First-principles data

LDA gives K3In2GaO6 (space group C2/m) (remark: doubtful: it includes the strain energy of another functional's geometry) a formation energy per atom of -1.97 eV/atom.